CaMnSb2 (space group P4/nmm); PBEsol+SOC (remark: not the ground state); density of states within about 0.2 eV of the Fermi energy: 0.648 states/eV per atom; largest on-site spin moment: 3.070 μB; magnitude of the largest atomic orbital magnetic moment: 0.034 μB
LaPtGa3 (100) (space group I4mm), 6.5 Å thick; r2SCAN+SOC; density of states within about 0.2 eV of the Fermi energy: 0.606 states/eV per atom